| crystal | case | method | remark | result |
|---|---|---|---|---|
| H_i in low-density a-InGaZnO4 (ρ = 5.24 g/cm³) | mean over O sites bonded to 1 Ga + 2 Zn | DFT (r2SCAN) | a learned potential made the glass; not checked against measurements | energy offset from the mean O site, q = +1 -0.18 eV |
| Al(iBu)3 adsorbed on α-cristobalite SiO2(101) with 4.9 single silanols per nm² | coverage 0.61 per nm², intact | rev-vdW-DF2//r2SCAN+rVV10 | the same calculation in r2SCAN+rVV10 missed its lab check | electronic adsorption energy ΔE_ads, exothermic negative -1.25 eV |